DFT results

| Formula | Symmetry | Functional | Plasma frequency ω_p [eV] | r.m.s. Fermi speed [×10⁵ m/s] | ρ_0λ product [×10⁻¹⁶ Ω m²] | Smallest intraband plasma frequency [eV] | Drude plasma energy (maximum over directions) [eV] | Resistivity–mean free path product along the best axis [×10⁻¹⁶ Ω m²] |
|---|---|---|---|---|---|---|---|---|
| La3MgZn8 | R3m, No. 160 | DFT-r2SCAN | 3.21 | 4.46 | 22.9 | 2.61 | 3.47 | 19.5 |
| BaMnCuAs2 | I-4m2, No. 119 | DFT-r2SCAN | 3.03 | 5.59 | 30.7 | 2.45 | 3.28 | 26.0 |